Formula & Space group & Case & Method & E$_{surf}$ [J/m2] \\
\hline
Au4Sb2O5 & Pnna & (001) surface & r²SCAN & 0.4 \\